First-principles data

Crystal, System, Method, Remark, Result
α-cristobalite SiO2(101) with 4.9 Si-H per nm², "etch step (*O)3SiH + HF(g) → (*O)2SiHF + *OH (HF breaking the Si-O back bond), 1.63 nm² surface cell", rev-vdW-DF2//r²SCAN+rVV10, r2SCAN+rVV10 missed its lab check on barriers, forward barrier from the adsorbed state 1.07 eV; energy of the transition state with respect to the infinitely separated reactants 0.78 eV; reverse activation energy 0.63 eV
"Si(110), with one F on each top Si atom", "etch step (*Si)SiF3 → *SiF + SiF2(g) (SiF2 leaving; once the site has reacted with 2 F2), 1.25 nm² cell", RPBE//r²SCAN+rVV10, r2SCAN+rVV10 missed its lab check on barriers, reaction barrier height 1.33 eV